DFT results

Formula; Symmetry; Functional; Bulk modulus B0 [GPa]
ScZr4N5; I4/m; r2SCAN meta-GGA; 255